AgAs2 (I4/mcm) by r²SCAN (remark: doubtful: it includes the strain energy of another functional's geometry) => relative total energy (Pnnm phase taken as zero) 172.6 meV/atom
orthorhombic InS (Pnnm), started as P21/c by PBE (remark: doubtful: it includes the strain energy of another functional's geometry) => relative total energy (Pnnm phase taken as zero) 0.04 meV/atom